Compound, Symmetry, Theory, Result
BaO6SrZn4, "C2/m, #12", DFT (r2SCAN), average distance d_avg from Sr to the 8 nearest atoms 2.740 Å; average distance d_avg from Ba to the 8 nearest atoms 2.766 Å
BaCaF6Sr, "Imm2, #44", DFT (r2SCAN), average distance d_avg from Sr to the 8 nearest atoms 2.519 Å